Computed values

## PdRh2Co (I-4m2)
PBEsol results
B0: 241 GPa

## In5P2AsSb2 (R3m)
PBEsol results
B0: 52 GPa